Calculated properties

ruthenium metal (Fm-3m, cubic) (relaxed [100] tensile loading at a fixed hydrostatic pressure of 4 GPa, with the pressurized crystal as the stress and strain reference) was studied in PBEsol (remark: past the first instability in r2SCAN), where its true stress in tension at 7.5% strain equals 26.4 GPa, its true stress in tension at 10% strain equals 34.0 GPa, its true stress in tension at 12.5% strain equals 40.7 GPa, its true stress in tension at 15% strain equals 46.3 GPa, its true stress in tension at 17.5% strain equals 50.4 GPa and its true stress in tension at 20% strain equals 53.1 GPa.
An ordered alloy with Ge substituting for 1 of 16 Cu atoms in copper (Fm-3m, cubic) (neutral Cu15Ge cell of space group Im-3m, uniaxial tension along [110], other stress components relaxed) was studied in r²SCAN, where its true stress in tension at 8.8% strain equals 4.57 GPa and its true stress in tension at 10% strain equals 4.03 GPa.